DFT results

- Zn2SnS4 (I-4): r2SCANh (remark: without LO-TO splitting) highest Γ-point phonon frequency 365 1/cm
- NbCrSi (#189): DFT-PBEsol density 7.00 g/cm3, energy above the lowest-energy combination of other phases 31 meV/atom, D(EF) 0.55 per eV per atom [experiment: density = 6.6 g/cm³ (Fe2P type, direct density measurement)]
- HfAu₂ (#139): DFT-r2SCAN (remark: the magnetic order is undecided) net magnetization 0.06 Bohr magnetons per atom
- stannite Cu₂CdSiTe₄: phonons at Γ and the response to a field (r2SCAN) ε_static as supplied to AMSET 12.7, ħω_po 19 meV
- Cu₂ZnSiSe₃S (#8): DFT-r2SCAN elastic shear modulus 33 GPa, E-modulus 86 GPa
- In₄Se (#87), (100) face: r2SCAN+rVV10 (remark: perhaps lowered by a distortion) surface energy 0.35 J/m^2
- Hf2NiGa3 (R-3m), (12-32) surface, no spin: DFT-PBEsol surface energy 1.90 J/m^2
- Rb₂W₂O₇ (#14): phonons at Γ and the response to a field (r2SCAN+U) ε_static as supplied to AMSET 14.3, ħω_po 50 meV
- double perovskite NiMnSc₂O₆, temperature: 300, mass of: Sc, mass: 88.9: Boltzmann equation in r2SCAN+U, with Sc's mass set to 88.9 (remark: without scattering by spins) κ_lat,b(300 K) from r²SCAN+U BTE calculations with the mass of one atomic species changed 4.49 W/m·K, κph ∥ c (300 K, phonon BTE, r2SCAN+U, mass of one atomic species changed) 3.84 W/m·K
- HfZr₂N₄ (#62): DFT-r2SCAN density 8.16 g/cm3, energy above the lowest-energy combination of other phases 16 meV/atom, E_coh 7.09 eV per atom
- TbTiO₃F (#14): DFT-r2SCAN bulk elastic modulus 148 GPa
- Mn5CrO8 (C2/m): DFT-r2SCAN density 4.93 g/cm3, energy above the lowest-energy combination of other phases 12 meV/atom, E_coh 5.16 eV per atom
- RbGe (#142): phonons at Γ and the response to a field (r2SCAN) ε_static as supplied to AMSET 10.9, ħω_po 12 meV
- YAlGeO₅ (#55): DFT-r2SCAN average volume per atom 10.6 Å³ per atom
- InAsSe (#55), (100) face: r2SCAN+rVV10 VBM depth below vacuum 5.50 eV
- NdFe₂Al (#51): r2SCAN+rVV10 (remark: 4f moments left out; the magnetic order is undecided) net magnetization 1.03 Bohr magnetons per atom